Simulation summary

Formula	Space group	Case	Theory	Remark	Result
α-In2Se3-type monolayer of In2S3 at the transition state of uniform reversal with its dipole like the polar form's	-	the polar form is taken with its fourfold metal below and sixfold above, in an applied vertical field D/ε0, positive upward, atoms held fixed	r2SCAN+rVV10	not checked against measurements	energy relative to the polar phase under an electric field of -2 V/nm 30.08 meV per 5-atom cell; energy relative to the polar phase under an electric field of -1 V/nm 27.30 meV per 5-atom cell; energy relative to the polar phase under an electric field of -0.4 V/nm 25.67 meV per 5-atom cell; energy relative to the polar phase under an electric field of 0 V/nm 24.60 meV per 5-atom cell; energy relative to the polar phase under an electric field of 0.4 V/nm 23.54 meV per 5-atom cell; energy relative to the polar phase under an electric field of 1 V/nm 21.97 meV per 5-atom cell
gaseous WO2(NMe2)⁺	-	singlet, cation of: (dimethylamido)dioxotungsten	ωB97X-D3(BJ)	-	zero-point energy correction 2.444 eV
amorphous In-Ga-Zn oxide (In:Ga:Zn = 3:1:2)	-	O atom (bonded to 2 In, 1 Ga and 1 Zn; 3.83 Å from the defect) at an O vacancy holding one H (charge +1; as H on metal; the missing O was bonded to 1 In and 3 Zn; nearest metals Zn at 2.0 Å, In at 2.1 Å, Zn at 2.4 Å, Zn at 2.5 Å and Zn at 3.4 Å)	r2SCAN	such values missed their lab check; a learned potential made the glass	¹⁷O NMR quadrupolar coupling parameter C_Q 3.03 MHz; electric-field-gradient (EFG) asymmetry η 0.34
first transition state in the aqueous cleavage of the Si-O bond of SiF3-OSiH3 (a cluster model of SiO2) by acid hydrolysis with H3O⁺	-	3 further explicit waters, etchant at 1 mol/L, associative path; at this point: Si-O forms and H transfer	B3LYP-D4/C-PCM	-	Si-O bond distance (bond to the leaving group) 1.599 angstrom; imag. freq. (abs. value) 145 cm-1; forming Si–O bond distance 2.172 angstrom; angle θ between the incipient bond and the bond to the leaving group (LG) 82 degrees
reaction of SiHCl3 with SiH2Cl2 to form SiHCl2SiHCl2 and HCl in the gas phase	-	-	r2SCAN-D4//ωB97X-D3(BJ)	not checked against measurements	H(TS) − H(separated reactants) at 298 K on the singlet (S = 0) surface 236.1 kJ mol⁻¹
the gas-phase reaction NbI3 → NbI2 + I	-	-	RPBE//PBE0-D3(BJ)	not checked against measurements	ΔH_298K of reaction 271.6 kJ mol⁻¹
Al1 As1	-	substitutional lanthanum on the aluminum site, neutral point defects, number density 1·10²⁰ cm⁻³	PBEsol (partly with r2SCAN force constants) + T-matrix and Boltzmann transport	the same calculation in r2SCAN missed its lab check; from a small supercell, whose images affect the defect strongly	lattice thermal conductivity κ_L at 300 K for a boundary mean free path of 20 nm 5.88 W/m-K; lattice thermal conductivity κ_L at 300 K for a boundary mean free path of 100 nm 11.1 W/m-K; lattice thermal conductivity κ_L at 300 K for a boundary mean free path of 1000 nm 16.3 W/m-K
surface-bound COH on (001)-oriented, Mo/N-terminated beta-phase Mo2N	-	-	rev-vdW-DF2	-	nearest surface Mo distance from adsorbate C 2.15 angstrom; nearest surface Mo distance from adsorbate O 2.36 angstrom; d(C–O) in the adsorbate 1.49 angstrom; d(O–H) in the adsorbate 0.98 angstrom
L12 Al3Sc	Pm-3m, #221	substitutional antimony on the scandium site	PBEsol	not checked against measurements	formation energy change ΔE_form for a -1.5% hydrostatic change in cell volume 97 meV; formation energy change ΔE_form for a +1.5% hydrostatic change in cell volume -95 meV; formation energy relative to the unstrained crystal at -2% biaxial strain in the (001) plane 176 meV; formation energy relative to the unstrained crystal at +2% biaxial strain in the (001) plane -220 meV; formation energy relative to the unstrained crystal at -1% strain under [100] uniaxial stress 37 meV; formation energy relative to the unstrained crystal at +1% strain under [100] uniaxial stress -45 meV
hydroxylated monoclinic HfO2(-111) surface (2.3 terminal OH/nm², 2.3 bridging OH/nm²)	-	F atom (bonded to Hf of the surface; accepting an H bond from O) of reacted HF (split into F (on Hf) and H (on O)), adsorption density 0.76 nm⁻²	r2SCAN ΔSCF on r2SCAN+rVV10 geometries	its lab check passed, but had no case like this; other products may be lower	F 1s BE (vs. E_vac of the adsorbate-free surface, one-point calibration to experiment) 689.46 eV
Si	-	chlorine in an interstitial position paired with a vacancy, net spin moment: 1 μB for charge +2, 0 μB for charge +1	HISS	may be a broken-symmetry spin state; other motions may carry the capture; such barriers missed their lab check, and real ones can be far lower	ΔE_b for e⁻ capture (Marcus), initial charge state +2 1.53 eV
an isolated pair of neutral Hf and Pb atoms	-	lowest electronic state found, head-on collision, by centre-of-mass energy	scalar-relativistic CCSD(T)	not checked against measurements; lacks spin-orbit coupling, which matters here	distance of closest approach r_0 at E = 1 eV 2.114 angstrom; distance of closest approach r_0 at E = 3 eV 2.016 angstrom; distance of closest approach r_0 at E = 10 eV 1.823 angstrom; distance of closest approach r_0 at E = 30 eV 1.583 angstrom; distance of closest approach r_0 at E = 100 eV 1.287 angstrom
fifth intermediate in the aqueous cleavage of the Ta-O bond of TaO(OH)2-OTaO(OH)2 (a cluster model of Ta2O5) by two HF	-	3 further explicit waters, etchant at 1 mol/L, its parts already together, a path on which the metal first binds the new group; at this point: with the bond whole and a new group other than water on the metal	B3LYP-D4/C-PCM	-	Ta-O bond distance (bond to the leaving group) 2.643 angstrom
a-Si3N4 slab terminated by NH2 (4.3 nm⁻²) and NH (4.3 nm⁻²)	-	reaction N-H* + Ru(EtCp)2 → N-Ru(EtCp)* + EtCpH (Ru(EtCp)2 = bis(ethylcyclopentadienyl)ruthenium) at a full inhibitor layer of benzotriazole (bound by benzotriazole + NH2* → C6H4N3* + NH3; 3.4 per nm²), less one molecule per cell,, lateral cell area 1.16 nm², under 10 Pa of gas	transition-state theory on ωB97M-V//r2SCAN+rVV10	not checked against measurements; its edge-sharing tetrahedra may be unusually reactive; one patch of a glass that a learned potential made; the slab has a lower form; with estimated vibrations	log10 of the site-normalised net rate (s⁻¹) at 150 °C, parallel reactions not considered -25.7; log10 of the site-normalised net rate (s⁻¹) at 250 °C, parallel reactions not considered -20.5; log10 of the site-normalised net rate (s⁻¹) at 350 °C, parallel reactions not considered -17.5
gaseous WF5(OiPr)⁻	-	doublet, anion of: pentafluoro(isopropoxo)tungsten	ωB97X-D3(BJ)	-	shortest center-to-ligand W-F distance 1.889 angstrom; longest W–F distance from the central atom to a ligand 1.942 angstrom; W–O distance 1.869 angstrom; smallest F–W–F bond angle 88 degrees; widest angle at tungsten between two W–F bonds 179 degrees; smallest fluorine–tungsten–oxygen angle 86 degrees
pair of neutral Na and Re atoms in vacuum	-	pair energy minus the sum of the isolated-atom energies, lowest state found	scalar-relativistic LDA	not checked against measurements; lacks spin-orbit coupling, which matters here	potential energy of interaction with the atoms 2.6 Å apart -0.696 eV
reaction Ru(C2H5)Cp(CO)2* → Ru(C2H5)Cp(CO)* + CO* on Ru(0001)	-	-	harmonic transition-state theory on r2SCAN+rVV10//rev-vdW-DF2	the same calculation in rev-vdW-DF2 missed its lab check on barriers	log10 k_fwd (s⁻¹) at 200 °C 12.1; log10 k_fwd (s⁻¹) at 300 °C 12.3; log10 k_fwd (s⁻¹) at 400 °C 12.5; log10 of the reverse rate constant in s⁻¹ at 300 °C, per site at unit coverages 5.0; log10 of the reactive sticking coefficient at 300 °C 0.0
gaseous GaMe(OAc)	-	name: (acetato)(methyl)gallium	ωB97M-V without VV10//ωB97X-D3(BJ)	-	molecular dipole moment 0.97 D
amorphous In-Ga-Zn-O (In:Ga:Zn = 2:2:1)	-	In atom (neighbours O at 2.11, 2.12, 2.16, 2.19, 2.23 and 2.34 Å; nearest metal Ga at 3.03 Å), defect-free, melt-quenched sample 7	r2SCAN	not checked against measurements; a learned potential made the glass	initial-state ΔBE(In 1s) vs. the In mean in the defect-free film -0.18 eV
perovskite SrTiO3 with 1 Sr substituting for Ti and 1 O vacancy per 8 formula units	-	most stable configuration found, fully relaxed, P1 symmetry, pseudocubic a ≤ b ≤ c, clamped single-domain values at 0 K	PBEsol	the same calculation in r2SCAN+rVV10 missed its lab check; the field probably drives it into or near another form; the cell is polar, so this may be a frozen ferroelectric's response; omits the quantum motion that keeps real SrTiO3 non-polar	relative permittivity ε_r in the b direction from the D–E chord between ±1 MV/cm 98.9; ΔP_b at 1 MV/cm (stiffer polarity) 3.90 μC cm⁻²; energy stored per unit volume in a 1 MV/cm field along the stiffer of the ±b directions 1.86 J/cm³; induced polarisation along the b axis at 1 MV/cm (softer polarity) 13.44 μC cm⁻²; ESD at 1 MV/cm along b (softer bias polarity) 10.07 J/cm³
zincblende Ge0.5Si0.5	-	substitutional calcium on the silicon site, ordered configuration, neutral defect, Ca displaced from the lattice site on relaxation	r2SCAN	rough, as its electronic state depends on the k-points	Ca off-centering distance d_off 0.88 angstrom
the reaction CH2C(N)CH2O* + O* → CH2C(N)CHO* + OH* on Cu(111)	-	-	r2SCAN+rVV10//rev-vdW-DF2	not checked against measurements	Δ_rE for separately adsorbed species -0.34 eV
N1 Ta1	P-6m2, #187	random vacancies on the Ta sublattice, 5.9 defects per 100 lattice sites, i.e. 12% of the Ta sublattice	r2SCAN on PBEsol geometries	-	approximate relative contribution of tantalum to the PDOS at E_F 89 %; approximate relative contribution of nitrogen to the PDOS at E_F 11 %
reaction MoH2Cp2* + H* → MoH2(Cp)* + CpH* on Mo(321)	-	-	harmonic transition-state theory on optB88-vdW//rev-vdW-DF2	the same calculation in rev-vdW-DF2 missed its lab check on barriers; only an estimate, as no saddle converged	log10 of the forward rate constant in site⁻¹ s⁻¹ at 200 °C and unit coverages -5.8; log10 of the forward rate constant in site⁻¹ s⁻¹ at 300 °C and unit coverages -2.6; log10 of the forward rate constant in site⁻¹ s⁻¹ at 400 °C and unit coverages -0.4; log10 of the reverse rate constant in s⁻¹ at 300 °C, per site at unit coverages -5.5
4H-SiC(0001) slab with one H adsorbed on every first-layer Si atom	-	band of the antisymmetric C-H stretch of CH3 bonded to Si (6 modes per cell) at the reacting site after the step Si-H* + SiMe3(NMe2) → Si-SiMe3* + HNMe2, in-plane cell area of 1.0 nm²	rev-vdW-DF2	the product may have lower forms	average bond length for the stretching mode 1.101 angstrom
gaseous W(SiMe3)F5	-	name: pentafluoro(trimethylsilyl)tungsten	ωB97M-V//ωB97X-D3(BJ)	-	W(5d) character of the hole left by vertical ionisation 36 %; Si(3p) character of the hole left by vertical ionisation 20 %; F(2p) character of the hole left by vertical ionisation 16 %; C(2p) character of the hole left by vertical ionisation 10 %; W(6s) character of the hole left by vertical ionisation 7 %; H(1s) character of the hole left by vertical ionisation 5 %
CdI2-type HfTe2	-	after r2SCAN structural relaxation	PBEsol	without dispersion, so weakly bound layers or chains may lie too far apart; it has a gap, or nearly one, in some functional, so may be no metal; the lattice has imaginary phonons at 295 K in one or more functionals	ρ₀λ product along a (constant mean free path approximation) 53.3 ×10⁻¹⁶ Ω m²; ρ₀λ product along c (constant mean free path approximation) 377 ×10⁻¹⁶ Ω m²; ρλ (constant λ, from direction-averaged σ) 74.7 ×10⁻¹⁶ Ω m²
W	Im-3m	Pb on W's site	LAK + defect scattering theory	spin-orbit coupling would change it	residual resistivity increase per at.% of defects, dilute limit 14.0 μΩ cm per at.%
pair of neutral Be and Ar atoms in vacuum	-	pair energy minus the sum of the isolated-atom energies, lowest state found	scalar-relativistic LDA	not checked against measurements	potential energy of interaction with the atoms 2.2 Å apart 0.526 eV; potential energy of interaction with the atoms 2.4 Å apart 0.287 eV; potential energy of interaction with the atoms 2.6 Å apart 0.135 eV; potential energy of interaction with the atoms 2.8 Å apart 0.044 eV; potential energy of interaction with the atoms 3 Å apart -0.006 eV; potential energy of interaction with the atoms 3.25 Å apart -0.034 eV
the reaction Co(iPr-amd)2* → Co(iPr-amd)* + iPr-amd* on Co(0001)	-	iPr-amd: N,N'-diisopropylacetamidinate	optB88-vdW//rev-vdW-DF2	the same calculation in rev-vdW-DF2 missed its lab check; DFT didn't follow the whole path	barrier height from the adsorbed reactant to the transition state 0.79 eV; TS energy vs. gas-phase reactant -2.44 eV
amorphous InGaZnO4 of low density (4.75 g/cm³)	-	Zn atom (bonded to 3 O at 1.86 to 1.97 Å), defect-free, quenched sample 1	r2SCAN	such values missed their lab check; a learned potential made the glass	⁶⁷Zn quadrupolar coupling constant C_Q 49.9 MHz; electric-field-gradient (EFG) asymmetry η 0.45
an extra In atom in hydrogenated amorphous carbon (a-C:H) with 36% H	-	charge +1, mean over cells	r2SCAN	the glass is a bond-switching model	q_Bader(In) at the starting point of migration 0.72 e; total magnetic moment in the initial state of migration 0 μB; distance between In and the closest neighboring atom in the initial configuration for migration 2.61 angstrom; lattice strain energy of the amorphous network before the migration jump 0.11 eV